DFT results

When a defect pair of a Zr-on-Hf substitution and a Sc-on-Hf substitution (Zr_{Hf}–Sc_{Hf}) in monoclinic HfO2 [P21/c] (charge +1, spin 1, about C1 symmetry, nucleus: O with 3 Hf at 2.04 to 2.21 Å, 2.63 Å from the atom with the most spin) is calculated with HSE, the isotropic ¹⁷O hyperfine coupling a is -7.88 MHz, the axial ¹⁷O hyperfine coupling b (A∥ = a + 2b) is -6.66 MHz, the quadrupole coupling eQVzz/h of ¹⁷O is -1.72 MHz, the field-gradient asymmetry η is 0.76, the net spin on the atom (in its Voronoi cell) is 0.080 electrons and the net s spin on the atom (in its PAW sphere) is 0.003 electrons. When a defect pair of a Zr-on-Al substitution and a La-on-Al substitution (Zr_{Al}–La_{Al}) in alpha-Al2O3 [R-3c] (charge -1, spin 1, about C1 symmetry, nucleus: O with 2 Al at 1.72 to 1.80 Å, 1 Zr at 2.13 Å and 1 La at 2.16 Å, 2.13 Å from the atom with the most spin) is calculated with r2SCAN on HSE06 geometries (remark: in a test radical the isotropic part was over 25% off the all-electron value), the isotropic ¹⁷O hyperfine coupling a is -0.30 MHz and the axial ¹⁷O hyperfine coupling b (A∥ = a + 2b) is 1.27 MHz. We ran r2SCAN on HSE06 geometries on N on O's site next to a vacancy of Y in cubic Y2O3 [Ia-3] (charge -1, spin 1/2, on the Y site with 6 O at a mean 2.28 Å, about C1 symmetry, nucleus: O with 1 N at 1.38 Å and 2 Y at 2.37 to 2.44 Å, 1.38 Å from the atom with the most spin) (remark: this charge is never the stable one; in a test radical the isotropic part was over 25% off the all-electron value) and found that its isotropic ¹⁷O hyperfine coupling a is -38.4 MHz and its axial ¹⁷O hyperfine coupling b (A∥ = a + 2b) is -36.6 MHz. When a defect pair of an interstitial F atom and a Cl-on-O substitution (F_{i}–Cl_{O}) in monoclinic ZrO2 [P21/c] (charge +1, spin 1/2, on the O site with 3 Zr at a mean 2.09 Å, about C1 symmetry, nucleus: O with 4 Zr at 2.17 to 2.26 Å, 2.66 Å from the atom with the most spin) is calculated with DD-PBE0 on HSE06 geometries (remark: this charge is never the stable one), the isotropic ¹⁷O hyperfine coupling a is -7.78 MHz, the axial ¹⁷O hyperfine coupling b (A∥ = a + 2b) is -4.23 MHz, the quadrupole coupling eQVzz/h of ¹⁷O is -0.80 MHz and the net spin on the atom (in its Voronoi cell) is 0.023 electrons. When an Y-on-Ge substitution (Y_{Ge}) in tetragonal GeO2 (charge +1, spin 1, about C2v symmetry, nucleus: O with 3 Ge at 1.88 to 1.92 Å, 2.59 Å from the atom with the most spin, mean of 4 alike) is calculated with DD-PBE0 on HSE06 geometries, the isotropic ¹⁷O hyperfine coupling a is -3.48 MHz, the axial ¹⁷O hyperfine coupling b (A∥ = a + 2b) is -3.71 MHz, the quadrupole coupling eQVzz/h of ¹⁷O is 7.71 MHz and the net spin on the atom (in its Voronoi cell) is 0.039 electrons. We ran HSE on a defect pair of a Zn-on-Ga substitution and a N-on-O substitution (Zn_{Ga}–N_{O}) in monoclinic Ga2O3 (charge +3, spin 1/2, on the Ga site with 4 O at a mean 1.84 Å and the O site with 3 Ga at a mean 1.91 Å, about Cs symmetry, nucleus: O with 3 Ga at 1.81 to 1.95 Å, 3.04 Å from the atom with the most spin) and found that its isotropic ¹⁷O hyperfine coupling a is -3.78 MHz, its axial ¹⁷O hyperfine coupling b (A∥ = a + 2b) is -1.61 MHz, its quadrupole coupling eQVzz/h of ¹⁷O is 6.68 MHz, its field-gradient asymmetry η is 0.15, its net spin on the atom (in its Voronoi cell) is 0.006 electrons and its net p spin on the atom (in its PAW sphere) is 0.005 electrons. We ran HSE on a defect pair of an interstitial Li atom and a Cu-on-Zn substitution (Li_{i}–Cu_{Zn}) in wurtzite ZnO (charge +1, spin 1/2, about C1 symmetry, nucleus: O with 1 Cu at 1.89 Å and 3 Zn at 1.98 to 2.04 Å, 1.89 Å from the atom with the most spin) and found that its isotropic ¹⁷O hyperfine coupling a is -23.9 MHz, its axial ¹⁷O hyperfine coupling b (A∥ = a + 2b) is -13.2 MHz, its quadrupole coupling eQVzz/h of ¹⁷O is -1.46 MHz, its field-gradient asymmetry η is 0.82, its net spin on the atom (in its Voronoi cell) is 0.073 electrons and its net s spin on the atom (in its PAW sphere) is 0.003 electrons. When a defect pair of an O interstitial and a S-on-O substitution (O_{i}–S_{O}) in α-quartz SiO2 [P3221] (charge +1, spin 1/2, about C1 symmetry, nucleus: O with 1 S at 1.57 Å and 1 Si at 1.69 Å, 1.57 Å from the atom with the most spin) is calculated with HSE, the isotropic ¹⁷O hyperfine coupling a is -22.9 MHz, the axial ¹⁷O hyperfine coupling b (A∥ = a + 2b) is -38.8 MHz, the quadrupole coupling eQVzz/h of ¹⁷O is -8.37 MHz, the field-gradient asymmetry η is 0.40, the net spin on the atom (in its Voronoi cell) is 0.209 electrons and the net s spin on the atom (in its PAW sphere) is 0.004 electrons. When a defect pair of a Na-on-Mg substitution and a Li-on-Mg substitution (Na_{Mg}–Li_{Mg}) in periclase (MgO) (charge 0, spin 1, about C2v symmetry, nucleus: O with 6 Mg at 2.10 to 2.17 Å, 2.73 Å from the atom with the most spin, mean of 2 alike) is calculated with PBEsol on HSE06 geometries (remark: HSE06, which gave the structure, may spread the hole too far), the isotropic ¹⁷O hyperfine coupling a is -3.15 MHz, the axial ¹⁷O hyperfine coupling b (A∥ = a + 2b) is -7.99 MHz, the quadrupole coupling eQVzz/h of ¹⁷O is -1.58 MHz and the net spin on the atom (in its Voronoi cell) is 0.105 electrons. When Os on Ti's site in tetragonal SrTiO3 [I4/mcm] (charge +2, spin 1, about C1 symmetry, nucleus: O with 1 Os at 1.87 Å, 1 Ti at 2.15 Å and 2 Sr at 2.72 to 2.73 Å, 1.87 Å from the atom with the most spin, mean of 2 alike) is calculated with HSE (remark: some of the distortion may be the host's own), the isotropic ¹⁷O hyperfine coupling a is -3.15 MHz, the axial ¹⁷O hyperfine coupling b (A∥ = a + 2b) is -9.61 MHz, the quadrupole coupling eQVzz/h of ¹⁷O is 3.07 MHz, the field-gradient asymmetry η is 0.84, the net spin on the atom (in its Voronoi cell) is 0.098 electrons and the net s spin on the atom (in its PAW sphere) is 0.001 electrons. We ran PBEsol on HSE06 geometries on Al on Zr's site next to W on Hf's site in HfZrO4 [Pc] (polar orthorhombic phase, Hf and Zr in alternate (001) planes, charge -1, spin 1, about C1 symmetry, nucleus: O with 1 W at 2.10 Å, 2 Zr at 2.15 to 2.27 Å and 1 Hf at 2.25 Å, 2.1 Å from the atom with the most spin) and found that its isotropic ¹⁷O hyperfine coupling a is 1.63 MHz, its axial ¹⁷O hyperfine coupling b (A∥ = a + 2b) is 1.81 MHz and its net spin on the atom (in its Voronoi cell) is 0.066 electrons. We ran r2SCAN on HSE06 geometries on an Os-on-In substitution (Os_{In}) in cubic In2O3 (charge +2, spin 3/2, on the In site with 6 O at a mean 2.18 Å, about S6 symmetry, nucleus: O with 4 In at 2.16 to 2.21 Å, 4.49 Å from the atom with the most spin, mean of 6 alike) (remark: in a test radical the isotropic part was over 25% off the all-electron value) and found that its isotropic ¹⁷O hyperfine coupling a is -0.42 MHz and its axial ¹⁷O hyperfine coupling b (A∥ = a + 2b) is -0.20 MHz. When Ni on Hf's site in HfSiO4 [I41/amd] (charge 0, spin 1, about C1 symmetry, nucleus: O with 1 Si at 1.61 Å, 1 Ni at 2.02 Å and 1 Hf at 2.08 Å, 2.02 Å from the atom with the most spin) is calculated with HSE, the isotropic ¹⁷O hyperfine coupling a is -20.0 MHz, the axial ¹⁷O hyperfine coupling b (A∥ = a + 2b) is -5.73 MHz, the quadrupole coupling eQVzz/h of ¹⁷O is -3.22 MHz, the field-gradient asymmetry η is 0.85, the net spin on the atom (in its Voronoi cell) is 0.052 electrons and the net s spin on the atom (in its PAW sphere) is 0.005 electrons. When an Os-on-Ti substitution (Os_{Ti}) in rutile TiO2 [P42/mnm] (charge +1, spin 3/2, about D2h symmetry, nucleus: O with 1 Os at 1.94 Å and 2 Ti at 2.00 to 2.01 Å, 1.94 Å from the atom with the most spin, mean of 4 alike) is calculated with HSE, the isotropic ¹⁷O hyperfine coupling a is -2.74 MHz, the axial ¹⁷O hyperfine coupling b (A∥ = a + 2b) is 4.23 MHz, the quadrupole coupling eQVzz/h of ¹⁷O is -3.55 MHz, the field-gradient asymmetry η is 0.86, the net spin on the atom (in its Voronoi cell) is 0.147 electrons and the net s spin on the atom (in its PAW sphere) is 0.002 electrons. When an Y-on-Sn substitution (Y_{Sn}) in rutile SnO2 [P42/mnm] (charge +1, spin 1, about C2v symmetry, nucleus: O with 2 Sn at 2.04 Å and 1 Y at 2.18 Å, 3.01 Å from the atom with the most spin, mean of 2 alike) is calculated with DD-PBE0 on HSE06 geometries, the isotropic ¹⁷O hyperfine coupling a is -2.50 MHz, the axial ¹⁷O hyperfine coupling b (A∥ = a + 2b) is -1.93 MHz and the net spin on the atom (in its Voronoi cell) is 0.029 electrons. We ran HSE on a defect pair of an O-on-N antisite and an Al-on-Si substitution (O_{N}–Al_{Si}) in sinoite (Si2N2O) (charge -1, spin 1/2, about C1 symmetry, nucleus: O with 1 Si at 1.59 Å and 1 Al at 1.74 Å, part of the defect, 2.73 Å from the atom with the most spin) (remark: this charge is never the stable one) and found that its isotropic ¹⁷O hyperfine coupling a is 0.34 MHz, its axial ¹⁷O hyperfine coupling b (A∥ = a + 2b) is -0.17 MHz, its quadrupole coupling eQVzz/h of ¹⁷O is -3.31 MHz, its field-gradient asymmetry η is 0.56 and its net spin on the atom (in its Voronoi cell) is 0.000 electrons.